Calculated properties

tetragonal Mg₃TiRh₄ (P4/mmm) by PBEsol → density of states within about 0.4 eV of the Fermi level 0.408 states/eV per atom
orthorhombic CoCuIn (Cmcm), Ga_In center, 1 out of 8 by r2SCAN → density of states within about 0.4 eV of the Fermi level 0.514 states/eV per atom, net spin moment of the cell 0.026 μB, largest spin moment on one atom 1.735 μB
HfZr2PtTe8 (P3m1) by HSE06+D3(BJ) → density of states within about 0.4 eV of the Fermi level 0.187 states/eV per atom
orthorhombic Ca₂Pt₃PdSi₄ (C222), Ge_Si center (site 2 of 3), 1 out of 12 by r2SCAN → density of states within about 0.4 eV of the Fermi level 0.420 states/eV per atom
trigonal Sc₃ZrSn₂N₂ (P3m1), neutral V_Sn center (next to 3 Sc, 6 Sn and 3 Zr), 32 atoms/cell by PBEsol → density of states within about 0.4 eV of the Fermi level 0.454 states/eV per atom
tetragonal NbRu₃Al₂ (P4/mmm), Zn_Al center, 1 out of 8 by r²SCAN+D3(BJ) → density of states within about 0.4 eV of the Fermi level 0.445 states/eV per atom
YPtSn (P31m), Ta substituting for Y, 1 in 9 by r²SCAN+SOC → density of states within about 0.4 eV of the Fermi level 0.305 states/eV per atom
monoclinic CrPd₃Au₂ (C2/m) by r2SCAN (remark: not the ground state) → density of states within about 0.4 eV of the Fermi level 0.688 states/eV per atom, spin polarisation near the Fermi level 50.08 %, largest spin moment on one atom 3.420 μB
monoclinic ordered BaPt₃Sn₀.₅Ge₀.₅ (C2/m), neutral Geᵢ center, 30 atoms/cell by mBEEF → density of states within about 0.4 eV of the Fermi level 0.387 states/eV per atom
cubic Cu₆BiO₈ (Fm3̄m), neutral Biᵢ center, 30 atoms/cell by HSE06 → density of states within about 0.4 eV of the Fermi level 0.488 states/eV per atom
AgCu3Al12 (Fmmm) by HSE06 → density of states within about 0.4 eV of the Fermi level 0.249 states/eV per atom
In5Ga3Te8 (I4/mmm) by BLYP → density of states within about 0.4 eV of the Fermi level 0.419 states/eV per atom